{"compound": "orthorhombic KTlSeS", "space_group": "Ima2, orthorhombic", "method": "LDA", "ΔH_f [eV/atom]": -0.71}
{"compound": "orthorhombic Y2Ag4GaSi3", "space_group": "Amm2, orthorhombic", "method": "GGA-PBEsol", "ΔH_f [eV/atom]": -0.48}
{"compound": "tetragonal Pd2AuCu", "space_group": "P4/mmm, tetragonal", "method": "r²SCAN", "ΔH_f [eV/atom]": -0.10}
{"compound": "KNa2P", "space_group": "Fm-3m", "method": "HSE", "ΔH_f [eV/atom]": -0.31}
{"compound": "rhombohedral CaPbSe2", "space_group": "R-3m, rhombohedral", "method": "WC", "remark": "doubtful: it includes the strain energy of another functional's geometry", "ΔH_f [eV/atom]": -1.27}
{"compound": "tetragonal Rb2LiZrOF5", "space_group": "I4mm, tetragonal", "method": "GGA-PBEsol", "ΔH_f [eV/atom]": -3.15}
{"compound": "SiC", "space_group": "P3m1", "measured": "SiC (3C, F-43m): formation enthalpy -62.7 kJ/mol (298 K)", "method": "revTPSS", "ΔH_f [eV/atom]": -0.37}
{"compound": "trigonal V3WGa2C2", "space_group": "P3m1, trigonal", "method": "HSE", "remark": "doubtful: it includes the strain energy of another functional's geometry", "ΔH_f [eV/atom]": -0.48}
{"compound": "Fe2AlGe", "space_group": "Fm-3m", "method": "LDA", "ΔH_f [eV/atom]": -0.37}
{"compound": "Ge5C3", "space_group": "Cm", "method": "PET-OMat-S (machine-learned potential)", "ΔH_f [eV/atom]": 0.60}
{"compound": "orthorhombic MoRuRhPt", "space_group": "Pmmm, orthorhombic", "method": "GGA-PBEsol", "ΔH_f [eV/atom]": -0.19}
{"compound": "MnCoNiTl", "space_group": "F-43m", "method": "LDA", "ΔH_f [eV/atom]": 0.30}
{"compound": "KNaSn2Bi2", "space_group": "P4mm", "method": "r²SCAN", "ΔH_f [eV/atom]": -0.16}
{"compound": "tetragonal BaAl2Si2", "space_group": "I4/mmm, tetragonal", "method": "TM", "ΔH_f [eV/atom]": -0.34}
{"compound": "tetragonal Hf3ZnAl2", "space_group": "P4/mmm, tetragonal", "method": "HSE", "ΔH_f [eV/atom]": -0.29}
{"compound": "trigonal In4NSb3", "space_group": "P3m1, trigonal", "method": "r2SCAN+SOC", "remark": "doubtful: it includes the strain energy of another functional's geometry", "ΔH_f [eV/atom]": 0.09}
{"compound": "monoclinic In2Al2N3As", "space_group": "Pm, monoclinic", "method": "r2SCAN-L", "remark": "doubtful: it includes the strain energy of another functional's geometry", "ΔH_f [eV/atom]": -0.47}
{"compound": "cubic Cu7Ag", "space_group": "Fm-3m, cubic", "method": "MACE-MPA-0 (machine-learned potential)", "ΔH_f [eV/atom]": 0.06}
{"compound": "La2Hf2O7", "space_group": "C2/m", "method": "HSE", "ΔH_f [eV/atom]": -3.55}
{"compound": "orthorhombic ScZrNi2", "space_group": "Amm2, orthorhombic", "method": "r²SCAN", "ΔH_f [eV/atom]": -0.46}
{"compound": "Ba4FeCuO6", "space_group": "C2/m", "method": "r²SCAN", "ΔH_f [eV/atom]": -2.35}
{"compound": "rhombohedral InAl5N4P2", "space_group": "R3, rhombohedral", "method": "r²SCAN", "ΔH_f [eV/atom]": -0.90}
{"compound": "PtPdSi", "space_group": "F-43m", "method": "TM", "ΔH_f [eV/atom]": -0.67}
{"compound": "trigonal CsTlTe", "space_group": "P3m1, trigonal", "method": "RPA@r2SCAN", "ΔH_f [eV/atom]": -0.75}
{"compound": "MgIn2O4", "space_group": "R3m", "method": "SCAN+rVV10", "ΔH_f [eV/atom]": -2.20}
{"compound": "cubic AgPtAs", "space_group": "F-43m, cubic", "method": "N12", "ΔH_f [eV/atom]": 0.07}
{"compound": "tetragonal LaBiO2I2", "space_group": "P4mm, tetragonal", "method": "HSE", "ΔH_f [eV/atom]": -2.01}
{"compound": "SrCaCdI6", "space_group": "P312", "method": "rVV10", "ΔH_f [eV/atom]": -1.65}
{"compound": "trigonal TiMoC", "space_group": "P31m, trigonal", "method": "PET-OMat-S (machine-learned potential)", "ΔH_f [eV/atom]": -0.52}
{"compound": "orthorhombic Ga5PAs4", "space_group": "Imm2, orthorhombic", "method": "GGA-PBEsol", "ΔH_f [eV/atom]": -0.33}
{"compound": "AgZrRuRh", "space_group": "F-43m", "method": "PET-OMat-S (machine-learned potential)", "ΔH_f [eV/atom]": -0.14}
{"compound": "K4PdPtS4", "space_group": "Cm", "method": "PET-OMat-S (machine-learned potential)", "ΔH_f [eV/atom]": -0.93}